[r²SCAN] HfNb3C4 in Pm-3m: number of electrons in occupied 5d states per Hf atom = 2.9, number of electrons in occupied 4d states per Nb atom = 3.8, number of electrons in occupied 2p states per C atom = 3.3, C 2p-band center vs. E_F (occupied states) = -4.23 eV
[r²SCAN+rVV10] MgGa2Se2S2 in R-3m: ΔE(VB1–VB2) = 0.00 eV
[r²SCAN+U] CsTiP2O7 in P21/c: average Bader volume of Cs = 34.4 Å^3, average Bader volume of Ti = 8.3 Å^3, average Bader volume of P = 2.8 Å^3, average Bader volume of O = 15.9 Å^3
[r²SCAN] Zr2Tc in Cmcm: imaginary part of the interband dielectric function at 3 eV = 23, imaginary part of the interband dielectric function at 5 eV = 12
[r²SCAN] YSc2Zr2 in P4/mbm: reflectivity at 450 nm = 59 %, reflectivity at 550 nm = 56 %, reflectivity at 633 nm = 58 %, reflectivity at 650 nm = 58 %
[r²SCAN] Ti2ZnGa3 in Cmmm: titanium 3d density of states at the Fermi energy per eV per titanium atom = 0.93, zinc 3d density of states at the Fermi energy per eV per zinc atom = 0.012, gallium 4s density of states at the Fermi energy per eV per gallium atom = 0.015, gallium 4p density of states at the Fermi energy per eV per gallium atom = 0.15
[r²SCAN] LaAs2P in Pm: reflectivity at 450 nm = 42 %, reflectivity at 550 nm = 43 %, reflectivity at 633 nm = 42 %, reflectivity at 650 nm = 41 %
[r²SCAN] CoSn in P63/mmc: magnetic moment = 0.0 μB/atom
[r²SCAN] IrO2F in Cc: stiffness coefficient c46 = -41.5 GPa
[r²SCAN] URhSb in F-43m: ⟨q_Bader⟩(U) = 1.55 e, ⟨q_Bader⟩(Rh) = -1.05 e, ⟨q_Bader⟩(Sb) = -0.51 e
[r²SCAN] La2NiRh3Sb4 in P-4m2: magnitude of C_Q(Ni) = 1.05 MHz, highest zero-field quadrupole resonance frequency of the Ni nuclei = 0.524 MHz
[r²SCAN] NiRh6Zn in C2/m: bulk modulus B = 246 GPa